First-principles data

Formula  Space group  Method  Result
LiUCl<sub>4</sub>  I4<sub>1</sub>/a, No. 88  r²SCAN+U  magnetisation 0.24 T
Sr<sub>8</sub>RhAg<sub>2</sub>  C2/m, No. 12  r²SCAN+rVV10  magnetisation 0.019 T; spin polarisation at Fermi level -2 %
Nb2Ni3Al  P63/mmc  r2SCAN meta-GGA  magnetisation 0.37 T; spin polarisation at Fermi level 46 %
Y<sub>2</sub>Ni<sub>9</sub>Al  Cmmm, No. 65  r2SCAN meta-GGA  magnetisation 0.13 T; spin polarisation at Fermi level -43 %
Fe<sub>6</sub>Pd<sub>12</sub>Au  R-3, No. 148  r2SCAN meta-GGA  magnetisation 0.99 T; spin polarisation at Fermi level -56 %
Y5Sc5Sn6  Amm2  r2SCAN meta-GGA  magnetisation 0.037 T; spin polarisation at Fermi level 14 %
ThCo<sub>2</sub>Si<sub>2</sub>  I4/mmm, No. 139  r2SCAN meta-GGA  magnetisation 0.21 T; spin polarisation at Fermi level 13 %
MoFe<sub>2</sub>Ni  I-4m2, No. 119  r2SCAN meta-GGA  magnetisation 0.88 T; spin polarisation at Fermi level -9 %
K2Cu3P4O12F4  P21/c  r2SCAN meta-GGA  magnetisation 0.036 T
Li<sub>2</sub>V<sub>6</sub>O<sub>15</sub>  C2/m, No. 12  r²SCAN+U  magnetisation 0.090 T; spin polarisation at Fermi level 100 %
EuAu  Pnma  r2SCAN meta-GGA  magnetisation 1.55 T; spin polarisation at Fermi level 35 %
KMnTc<sub>2</sub>O<sub>8</sub>  P-3m1, No. 164  r2SCAN meta-GGA  magnetisation 0.23 T; spin polarisation at Fermi level -100 %
NaCa<sub>2</sub>MoF<sub>8</sub>  Cmmm, No. 65  r²SCAN+U  magnetisation 0.19 T
Sr<sub>4</sub>InSi  C2/c, No. 15  r2SCAN meta-GGA  magnetisation 0.010 T; spin polarisation at Fermi level -68 %
Co<sub>4</sub>Si  I4/m, No. 87  r2SCAN meta-GGA  magnetisation 1.37 T; spin polarisation at Fermi level -50 %
YRu<sub>2</sub>GaC  Cmcm, No. 63  r2SCAN meta-GGA  magnetisation 0.054 T; spin polarisation at Fermi level -5 %